Calculated properties

Compound  Symmetry  Functional  Electric field gradient Vzz at Co [×10²¹ V/m²]  EFG asymmetry parameter η at the Co site  Magnitude of CQ(Co) [MHz]  max. NQR freq. (Co) [MHz]  Electric field gradient Vzz at S [×10²¹ V/m²]  EFG asymmetry parameter η at the S site
Co1 Cu4 S4  I-42m, No. 121  r²SCAN  -0.85  0.36  8.62  1.82  4.13  0.16